Computed values

compound  symmetry  system  functional  result
Au5Ag6Ga(001)  Immm, #71  11.9 Å slab  PBEsol  D(E) averaged from about 0.2 eV below to about 0.2 eV above EF 0.352 states/eV per atom
HfZr4C4N  I4/mmm, #139  -  HSEsol  calculated band-gap energy 0.00 eV
Sc2Cu2In(100)  P4/mbm, #127  7.1 Å slab  LDA  work function Φ 3.74 eV
RhPt4Al5(101)  P4/m, #83  11.3 Å slab  LDA  D(E) averaged from about 0.2 eV below to about 0.2 eV above EF 0.398 states/eV per atom
ordered HfS1.5Se0.5  P2_1/m, #11  2D form, 1 ML  HISS  calculated smallest direct gap 2.139 eV
La2ScPt4Al3  P-4m2, #115  neutral vacancy on the Pt sublattice (site 3 of 3), calculated in a cell of 30 atoms  HSE06  D(E) averaged from about 0.4 eV below to about 0.4 eV above EF 0.564 states/eV per atom
PdNi3(11-20)  R-3m, #166  3.9 Å slab  vdW-DF2  work function Φ 5.04 eV
Fe2Al  I41/amd  (001) surface, 5.6 Å film  r2SCAN  calculated band-gap energy 0.00 eV